Computed values

Crystal, System, Functional, Remark, Log10 of the uptake rate on TaN(100) over that on SiO2 (250 °C), Log10 of the uptake rate on TaN(100) over that on SiO2 (400 °C), Log10 of the uptake rate on TaN(100) over that on SiO2 (550 °C)
"bare cubic TaN(100), distorted versus amorphous SiO2 with 4.1 OH per nm²", "initial uptake of MoOCl4 with no inhibitor, precursor pressure of 10 Pa", transition-state theory on rev-vdW-DF2//r²SCAN+rVV10 (no better than guessing on published processes), "this method missed its lab check on sticking probabilities; first steps on ideal surfaces, not a film's selectivity; one patch of a glass that a learned potential made; the slab has a lower form; this approach missed its lab check on selectivity; uptake on TaN(100) may be too high", 2.3, 2.9, 3.2